At the r2SCAN+rVV10 level, Ba8Bi5Br (I-4) shows a mean Ba Bader volume of 31.7 Å^3, a mean Bi Bader volume of 58.2 Å^3 and a mean Br Bader volume of 44.3 Å^3. According to r²SCAN, Mg4NiAu3 (P4/mmm) has a mean Mg Bader volume of 5.6 Å^3, a mean Ni Bader volume of 23.4 Å^3 and a mean Au Bader volume of 28.9 Å^3. At the r²SCAN level, Al2(HPO3)3·4H2O (P21) shows an E(VB) − E(VB−1) of 0.00 eV. According to r²SCAN, BaIr3Zn2 (P6/mmm) has a hyperbolic spectral bandwidth Δ(ħω) of 0.00 eV and a mean interband ε″ (800–2500 nm) of 48. According to r²SCAN, CaAu10Sn (Pmmm) has a mean Bader charge on calcium atoms of 1.54 e, a mean Bader charge on gold atoms of -0.22 e and a mean Bader charge on tin atoms of 0.69 e. According to r2SCAN+rVV10, PaOI2 (R3m) has a mean Bader charge on protactinium atoms of 2.35 e, a mean Bader charge on oxygen atoms of -1.28 e and a mean Bader charge on iodine atoms of -0.53 e. According to r²SCAN, YScTeS (R3m) has a reflectance at a wavelength of 450 nm of 29 %, a reflectance at a wavelength of 550 nm of 35 %, a reflectance at a wavelength of 633 nm of 45 % and a reflectance at a wavelength of 650 nm of 45 %. According to r2SCAN+rVV10, Cs2NbCl6 (I4/mmm) has an energy separation to the next valence band of the same spin of 2.39 eV.